First-principles data

Q: What does HSE12s give for VNb3Se8 (Imm2, orthorhombic)?
A: The highest spin moment of any atom is 1.916 Bohr magnetons.

Task: estimate the LDA result for chlorine replacing nitrogen (Cl(N)) in zincblende gallium nitride (1 in 16).
Answer: highest spin moment of any atom 0.000 Bohr magnetons

Task: estimate the GGA-PBEsol result for CoCu2Ca2O2S2 (I4/mmm, tetragonal) (remark: doubtful).
Answer: highest spin moment of any atom 1.486 Bohr magnetons

Q: What does r²SCAN give for a (001) slab of TiLiSi2O6 pyroxene (5.0 Å film)?
A: The highest spin moment of any atom is 0.136 Bohr magnetons.